Li2Ca7Mg12P12S2 (P3m1) by HSE => ΔH_f -1.18 eV/atom
CrF2 (P42/mnm) by harmonic phonons (r2SCAN+U, with PBEsol+U's Born charges) => lowest q = 0 optical phonon wavenumber at the r2SCAN+U level (negative for an unstable mode) 27 cm-1, highest Γ-point phonon frequency without LO-TO splitting (r2SCAN+U) 455 cm-1, r2SCAN+U frequency of the lowest cell-doubling zone-boundary phonon (imaginary modes listed as negative) 34 cm-1, r2SCAN+U most negative phonon frequency (0 if no imaginary modes) 0 cm-1, highest lattice vibrational frequency from r2SCAN with a Hubbard U correction 572 cm-1, centroid of the r2SCAN+U phonon DOS 261 cm-1
ordered Hf1.5Ti0.5ON2 (Ibca) by HSE => ΔH_f -2.20 eV/atom
ordered HgGe0.5Si0.5P2 (103) surface (I-4) by r²SCAN (remark: may be polar) => surface energy γ 0.73 J/m²
Ca4CrRhV2O12 (P-1) by r2SCAN+U => bulk elastic modulus 194 GPa
ordered Hf0.5Zr0.5S3 (Pm), temperature: 300 by Boltzmann equation in r2SCAN+rVV10 => Tr(κ_L)/3 at 300 K from DFT (r2SCAN) and the Boltzmann transport equation 11.08 W/m·K, lattice thermal conductivity along the least conductive direction at 300 K (dispersion-corrected r2SCAN) 1.60 W/m·K, max/min LTC anisotropy at 300 K (DFT-r2SCAN + BTE) 13.42, average frequency-normalised phonon broadening at 300 K from r2SCAN including dispersion interactions 1.2 %, wave-like tunneling fraction of the lattice thermal conductivity at 300 K from the Boltzmann transport equation with r2SCAN 1.00 %
L12 Cu3Au (Pm-3m) by r²SCAN => total magnetic moment per atom 0.00 μ_B/atom
WSiP3 (P63/mmc) by Boltzmann equation in r2SCAN+rVV10 => wave-like tunneling fraction of the lattice thermal conductivity at 300 K from the Boltzmann transport equation with r2SCAN 0.00 %, average frequency-normalised phonon broadening at 300 K from r2SCAN including dispersion interactions 0.2 %